First-principles data

threefold vacancy beside Sn and Sc in HfO2 at Δμ(O) = −3 eV was studied in VASP (PBEsol, Makov-Payne), where its optical detrapping energy of the first captured electron equals 2.92 eV and its BE equals 1.33 eV. threefold vacancy beside Sn in ZrO2 at Δμ(O) = −3 eV was studied in our DFT code (r²SCAN, Freysoldt), where its optical detrapping energy of the first captured electron equals 2.97 eV, its correlation energy (U) equals -0.599 eV and its BE equals 0.376 eV.